HSE run on CsCl-type PdAl, -0.8% biaxial strain in the (001) plane finished: computed band gap = 0.00 eV
HSE run on monoclinic MnPtS4 (C2/m) (remark: doubtful: the gap is so narrow that the bands may be crossed or inverted) finished: computed band gap = 0.13 eV